Calculated properties

formula; symmetry; system; theory; result
FeB-type TiSi; Pnma, no. 62; (010) facet, 9.1-Å-thick slab; PBEsol; electronic DOS g(EF) 0.445 states/eV per atom
body-centered cubic Nb; -; -; r2SCAN; N(E) within ~0.4 eV of EF 1.349 states/eV per atom